Calculated properties

Compound	Space group	System	Method	Remark	Result
Cu2NbZrSi4	No. 99	Ti atom occupying a Zr lattice site, 1 in every 4 substituted	r2SCAN+SOC	-	density of electronic states g(E) within roughly 0.4 eV on either side of the Fermi level 0.211 states/eV per atom
SnFe3	No. 225	Zn atom occupying a Fe lattice site (next to 4 Fe and 4 Sn), Zn doping level: 16.7%	HSE06	-	density of electronic states g(E) within roughly 0.4 eV on either side of the Fermi level 0.277 states/eV per atom; spin polarization P close to the Fermi level -34.96 %; net spin magnetic moment per cell 13.5 Bohr magnetons; maximum local spin moment 2.910 Bohr magnetons
Ni6GaAl5	Cmmm	neutral Ga-on-Ni antisite (next to 6 Al and 2 Ga), 36-atom cell	r2SCAN	-	density of electronic states g(E) within roughly 0.4 eV on either side of the Fermi level 0.371 states/eV per atom
Cr3WMo2C6	P3m1	Mn substituting for Cr (site 2 of 3), 8.33% Mn	optB86b-vdW	-	density of electronic states g(E) within roughly 0.4 eV on either side of the Fermi level 0.296 states/eV per atom
Cu5Ni	No. 38	-	optB88-vdW	-	density of electronic states g(E) within roughly 0.4 eV on either side of the Fermi level 0.498 states/eV per atom
Cu4AuCa	No. 216	neutral Ca antisite on the Au site, 24-atom host supercell	vdW-DF-cx	-	density of electronic states g(E) within roughly 0.4 eV on either side of the Fermi level 0.422 states/eV per atom
Al3Pd5	No. 193	-	vdW-DF3-opt1	doubtful: the average over energy may be far from the value at the Fermi level itself, and can even change the other way	density of electronic states g(E) within roughly 0.4 eV on either side of the Fermi level 0.332 states/eV per atom
TaZr3Hf3N8	No. 166	neutral vacant Hf site, 30-atom host supercell	HSE06	-	density of electronic states g(E) within roughly 0.4 eV on either side of the Fermi level 0.174 states/eV per atom
Zn6Cu5	No. 71	neutral vacant Zn site (11-fold site), 33-atom host supercell	r2SCAN	doubtful	density of electronic states g(E) within roughly 0.4 eV on either side of the Fermi level 0.282 states/eV per atom
RuCr3	No. 123	-	r2SCAN	doubtful	density of electronic states g(E) within roughly 0.4 eV on either side of the Fermi level 0.728 states/eV per atom; spin polarization P close to the Fermi level 48.71 %; maximum local spin moment 1.859 Bohr magnetons
Pd2Co8Fe3	No. 12	-	SCAN+rVV10	-	density of electronic states g(E) within roughly 0.4 eV on either side of the Fermi level 0.674 states/eV per atom; spin polarization P close to the Fermi level -61.92 %; maximum local spin moment 3.044 Bohr magnetons
AlPd2	No. 62	Sb atom occupying a Pd lattice site (site 2 of 2), 1 in every 16 substituted	r2SCAN-L	-	density of electronic states g(E) within roughly 0.4 eV on either side of the Fermi level 0.273 states/eV per atom
Sn6Te3SeS4	No. 1	-	r2SCAN	-	density of electronic states g(E) within roughly 0.4 eV on either side of the Fermi level 0.345 states/eV per atom
Pt9HfSc2	No. 123	-	PBEsol	-	density of electronic states g(E) within roughly 0.4 eV on either side of the Fermi level 0.507 states/eV per atom
InAgSe2	No. 166	-	vdW-DF	-	density of electronic states g(E) within roughly 0.4 eV on either side of the Fermi level 0.347 states/eV per atom
Y2Ge	No. 157	neutral vacant Ge site (site 2 of 2), 27-atom host supercell	PBEsol	-	density of electronic states g(E) within roughly 0.4 eV on either side of the Fermi level 1.293 states/eV per atom